[r2SCAN on r2SCAN+rVV10 geometries] a-HfO2 (6.7 OH/nm²), surface O atom (bonded to 2 H and Hf; donating an H bond to Cl, donating an H bond to O; 2.8 Å below the adsorbate-free surface's top heavy atom) beside reacted WCl6 (split into Cl5W (on Hf and O) and Cl (on Hf)), surface concentration Γ = 0.84 nm⁻² (remark: one small patch, and a learned potential made the glass; other products may be lower): Bader charge of O (ground state) = -1.33 e, Bader charge of O (with the core hole, counting its charge) = -0.88 e
[r2SCAN meta-GGA] oxygen vacancy near the a-ZrO2/a-Al2O3 interface, in the amorphous Al2O3, 0.1 Å away from interface 1 (remark: one site in one model; shallow levels aren't counted; the defect moves or rebonds away from this site; a lower structure may be missing): stable charge with the Fermi level at the VBM of amorphous ZrO2 = 2 e, stable charge with the Fermi level at the CBM of amorphous ZrO2 = 1 e